According to r2SCAN meta-GGA, Ge₄S₂SeTe in Cm, monoclinic (P = 2 GPa) (remark: without LO-TO splitting) has a highest optical phonon frequency at Γ of 275 cm-1.